First-principles data

Calculations on the (201) surface of Hf3Si2 (P4/mbm) with r2SCAN meta-GGA yield a work function of 4.21 eV.